formula & system & functional & remark & quadrupole coupling C_Q of ¹¹⁵In [MHz] \\
\hline
low-density a-InGaZnO$_{4}$ model with ρ = 4.75 g·cm⁻³ & In atom (bonded to 5 O; 2.49 Å from the defect) at an O vacancy holding two H (charge +2; as one H on metal and a hydroxyl; the missing O was bonded to 2 In, 1 Ga and 1 Zn; nearest metals Ga at 1.9 Å, In at 2.2 Å, In at 2.6 Å, Zn at 2.6 Å and Zn at 3.5 Å) & HSE06 on r2SCAN geometries & such values missed their lab check, which had only other elements; a learned potential made the glass & 198 \\